Calculated properties

BaMgAuZn (R3m), (11-20) surface, 9.4 Å film by mBEEF → work function Φ 3.18 eV
(10-10)-oriented hexagonal HfPdIn surface (P-62m, hexagonal), 6.6 Å film by DFT (PBEsol) → work function Φ 4.25 eV
(101)-oriented tetragonal TiW2 surface (I4/mmm, tetragonal), 11.9 Å film by TASK → work function Φ 3.48 eV
(101)-oriented tetragonal Sc5Pd4Au surface (P4/mmm, tetragonal), 12.8 Å film by DFT (LDA) → work function Φ 3.42 eV
(100)-oriented tetragonal HfTi2Si2 surface (P4/mbm, tetragonal), 10.3 Å film by r2SCAN+SOC → work function Φ 3.91 eV
(001)-oriented orthorhombic Ti5In6 surface (Immm, orthorhombic), 13.2 Å film by hybrid DFT (HSE06) → work function Φ 3.91 eV
(11-20)-oriented rhombohedral GeSi3C surface (R-3m, rhombohedral), 3.6 Å film by hybrid DFT (HSE06) → work function Φ 4.20 eV
(110)-oriented tetragonal Ir4Zn5 surface (I4/mmm, tetragonal), 22.5 Å film by r2SCAN+SOC → work function Φ 5.09 eV
(100)-oriented tetragonal CaNiSi3 surface (I4mm, tetragonal), 4.0 Å film by DFT (PBEsol) → work function Φ 4.21 eV
(10-10)-oriented NiAs-type niobium(II) sulfide surface, 11.3 Å film by HSE12s → work function Φ 3.99 eV
(001)-oriented tetragonal Ba2MoO4 surface (I4/mmm, tetragonal), 13.5 Å film by OFR2 → work function Φ 1.28 eV
Mg6AuGa (I4/mmm), (100) surface, 12.3 Å film by r2SCAN+D3(BJ) → work function Φ 3.85 eV
(110)-oriented tetragonal Nb4CrN5 surface (I4/m, tetragonal), 9.7 Å film by DFT (r2SCAN) → work function Φ 3.39 eV
(100)-oriented orthorhombic NbCoGe surface (Pnma, orthorhombic), 9.4 Å film by DFT (PBEsol) → work function Φ 4.77 eV
Nb4W5 (I4/mmm), (100) surface, 9.6 Å film by DFT (PBEsol) → work function Φ 4.07 eV
CsMo3Te3, film, in (10-10) orientation,, about 9 Å thick, with Rb for the outermost Cs by hybrid DFT (HSE06) (remark: doubtful: the k-mesh, or the interpolation on it, may be too coarse) → work function Φ 3.11 eV
BeSnSb2, (110) film, about 11 Å thick (on the ordered crystal's own axes), with Bi for the outermost Sb by DFT (r2SCAN) → work function Φ 4.30 eV
(110)-oriented cubic TaRu2Fe surface (Fm-3m, cubic), 6.5 Å film by DFT (LDA) → work function Φ 4.80 eV
BiTeS2O (P4/nmm), (101) surface, 11.3 Å film by DFT (LDA) → work function Φ 4.82 eV
(001)-oriented cubic Mn4CuS8 surface (F-43m, cubic), 13.8 Å film by hybrid DFT (HSE06) (remark: not the ground state) → work function Φ 5.71 eV
WCr (Pm-3m), (110) surface, 8.5 Å film by HSE12 → work function Φ 4.98 eV
PtPdAgB (R3m), (11-20) surface, 7.7 Å film by DFT (r2SCAN) → work function Φ 4.86 eV
TiTa4W5 (P4/mmm), (101) surface, 9.4 Å film by vdW-DF-cx → work function Φ 3.56 eV
(0001)-oriented hexagonal MoPt3Pd3 surface (P63/m, hexagonal), 4.5 Å film by DFT (r2SCAN) → work function Φ 5.26 eV